DFT results

zincblende ZnO, V_O⁰ center, O-rich conditions by r²SCAN => defect formation energy 4.04 eV
Sr2YNbO6 (space group P21/c), neutral Y vacancy, Y-rich by r²SCAN => defect formation energy 12.64 eV
HfZrMnIr (space group F-43m), V_Zr⁰ center, Zr-rich conditions by r²SCAN (remark: ends as Mn on Zr's site beside a vacancy of Mn) => defect formation energy 1.08 eV
K4NdDy3Te8 (space group R-3m), neutral Nd vacancy, Nd-rich by r2SCAN+rVV10 => defect formation energy 7.47 eV
KSbO3-type Bi₃Ru₃O₁₁, V_O⁰ center, 8e site (0.15, 0.15, 0.15), under O-rich conditions by r²SCAN => defect formation energy 2.19 eV
C12H11CdCl2N5O3 (space group P-1), neutral H vacancy, site 2i at 0.26 0.92 0.01, H-rich by r2SCAN+rVV10 => defect formation energy 1.93 eV
Zr9Mo4O3 (space group P63/mmc), neutral O vacancy, O-rich by r²SCAN => defect formation energy 6.27 eV
parkerite-type Rh₃Bi₂S₂, V_S⁰ center, S-rich conditions by r²SCAN => defect formation energy 2.36 eV
Gd₂RuO₆ (space group C2/c), V_Ru⁰ center, Ru-rich conditions by r²SCAN => defect formation energy 7.21 eV
Sc₂WO₆ (space group P4₂/mnm), V_O⁰ center, 4f site (0.29, 0.29, 0), under O-rich conditions by r²SCAN => defect formation energy 6.03 eV
MgGa (space group I4₁/a), V_Ga⁰ center, Ga-rich conditions by r²SCAN => defect formation energy 0.95 eV
RbZn4(BO3)3 (space group P2/c), neutral Rb vacancy, Rb-rich by r²SCAN => defect formation energy 5.13 eV
C₆H₈CdCl₂N₂ (space group P2₁/m), V_N⁰ center, N-rich conditions by r2SCAN+rVV10 => defect formation energy 2.05 eV
Ca₅V₃O₁₂(O₂) (space group P6₃/m), Vac_V⁰ center, V-rich conditions by r²SCAN (remark: Another defect let the crystal relax to a form that is 4 meV per atom lower, so the crystal may be unstable, though in a metal so small a gain may come from the sampling of k-points) => defect formation energy 12.85 eV
Na₂PdS₂ (space group Cmc2₁), V_Pd⁰ center, Pd-rich conditions by r²SCAN => defect formation energy 2.52 eV
Sm11Ni4In9 (space group Cmmm), neutral In vacancy, site 8q at 0.15 0.07 0.5, In-rich by r²SCAN (remark: ends as Ni on In's site beside a vacancy of Ni) => defect formation energy 2.14 eV